With transition-state theory on HSE06-D3(BJ)//r²SCAN+rVV10, we obtain for the etch step Cl2(g) → Cl (held as an anion, near the surface but with no covalent bond to it) + Cl (on a further Si and a further Si), with the surface's Si-Si parted (the first reaction of Cl2 near the Si-Si back bond of (*Si)2SiCl2; once the site has reacted with 1 HCl) on Si(100)-(2×1) slab fully H-capped at the dimers, one H per dimer atom (simulation cell with a 1.18 nm² cross-section parallel to the surface) (remark: r2SCAN+rVV10 missed its lab check on barriers; a lower path may exist; another bond may react more easily) a log10 of the pseudo-first-order rate constant in s⁻¹ per free site, from the gas at 1 Torr and 25 °C of -3.3, a log10 of the pseudo-first-order rate constant in s⁻¹ per free site, from the gas at 1 Torr and 250 °C of -1.0, a log10 of the pseudo-first-order rate constant in s⁻¹ per free site, from the gas at 1 Torr and 600 °C of 0.4, a log10 of the first-order rate constant in s⁻¹ for reaction of the adsorbed reactant at 25 °C of 1.7, a log10 of the first-order rate constant in s⁻¹ for reaction of the adsorbed reactant at 250 °C of 5.9 and a log10 of the first-order rate constant in s⁻¹ for reaction of the adsorbed reactant at 600 °C of 8.2.